Computed values

Fe1 Ga7 Se8 (space group P3m1, trigonal), close pair by PBE+D3(BJ) (remark: doubtful: the moment doesn't fit the electron count, so bands are partly filled on this k-mesh) -> net magnetic moment of the simulation cell (spin only) 6.117 μB, maximum site-projected spin moment 2.615 μB
Al1 Ga1 Mg1 O4 (space group R3m, rhombohedral), Ge on the Al site (Ge_Al), 1 in 4 by PW91 (remark: doubtful) -> net magnetic moment of the simulation cell (spin only) 0.124 μB, maximum site-projected spin moment 0.035 μB
AlIn3P4 (space group P-43m), neutral P interstitial, 32-atom cell by DFT-PBEsol -> net magnetic moment of the simulation cell (spin only) 0.986 μB, maximum site-projected spin moment 0.177 μB
ordered MoS0.5Te1.5 (space group P3m1, trigonal), neutral S vacancy (V_S), 24-atom cell by rev-vdW-DF2 (remark: doubtful) -> net magnetic moment of the simulation cell (spin only) 0.125 μB, maximum site-projected spin moment 0.039 μB
WMo3SeTe7 (space group P3m1), neutral Te vacancy (site 1 of 7), 36-atom cell by rVV10 -> net magnetic moment of the simulation cell (spin only) 2 μB, maximum site-projected spin moment 0.536 μB
Ga5 In1 N6 (space group P3m1, trigonal), C on the N site (C_N) (site 2 of 6), 16.7% C by DFT (LDA) (remark: doubtful) -> net magnetic moment of the simulation cell (spin only) 0.061 μB, maximum site-projected spin moment 0.026 μB
ordered WS0.75Se1.25 (space group P3m1, trigonal), Ta on the W site (Ta_W) (site 4 of 4), 1 in 12 by optB88-vdW (remark: doubtful) -> net magnetic moment of the simulation cell (spin only) 0.223 μB, maximum site-projected spin moment 0.050 μB
N8 Si3 Zr3 (space group R3, rhombohedral), neutral N vacancy (V_N) (next to 1 Si), 28-atom cell by DFT-PBE -> net magnetic moment of the simulation cell (spin only) 1 μB, maximum site-projected spin moment 0.311 μB
Bi2 Mn1 Te4, neutral Mn vacancy (V_Mn) in a sheet, under +0.8% of biaxial strain in its plane, 28-atom cell by DFT-PBEsol -> net magnetic moment of the simulation cell (spin only) 13 μB, maximum site-projected spin moment 3.790 μB
O6 V2 Zn1 (space group C2, monoclinic), neutral O vacancy (Vac_O) (site 2 of 3), 36-atom cell by DFT-r2SCAN -> net magnetic moment of the simulation cell (spin only) 2 μB, maximum site-projected spin moment 0.654 μB
cubic SrTiO3 (space group Pm-3m, cubic), neutral O vacancy (V_O), 40-atom cell by PBEsol+U (remark: doubtful: the moment doesn't fit the electron count, so bands are partly filled on this k-mesh) -> net magnetic moment of the simulation cell (spin only) 1.287 μB, maximum site-projected spin moment 0.371 μB
F3 Lu1 (space group P-3c1, trigonal), neutral F vacancy (V_F) (next to 9 F and 3 Lu), 24-atom cell by revPBE+D3(BJ) -> net magnetic moment of the simulation cell (spin only) 1 μB, maximum site-projected spin moment 0.259 μB
double perovskite Ba2ScNbO6 (space group Fm-3m), Ti substituting for Nb, 25% Ti by RPBE (remark: doubtful: the k-mesh, or the interpolation on it, may be too coarse) -> net magnetic moment of the simulation cell (spin only) 0.019 μB, maximum site-projected spin moment 0.002 μB
MnNiZn2Te4 (space group Pmm2), P substituting for Te (next to 2 Mn and 2 Zn), under +2% of biaxial strain in the (001) plane ({001} on the underlying tetragonal axes), 25% P by DFT-PBE (remark: doubtful: the moment doesn't fit the electron count, so bands are partly filled on this k-mesh) -> net magnetic moment of the simulation cell (spin only) 3.235 μB, maximum site-projected spin moment 3.625 μB
ordered In0.25Ga0.75Se (space group P3m1, trigonal), Bi on the Se site (Bi_Se) (site 4 of 4), 1 in 16 by rev-vdW-DF2 (remark: doubtful) -> net magnetic moment of the simulation cell (spin only) 0.228 μB, maximum site-projected spin moment 0.017 μB
CrO3 (space group Ama2), V substituting for Cr, 25% V by PBE+D3(BJ) -> net magnetic moment of the simulation cell (spin only) 0.999 μB, maximum site-projected spin moment 0.480 μB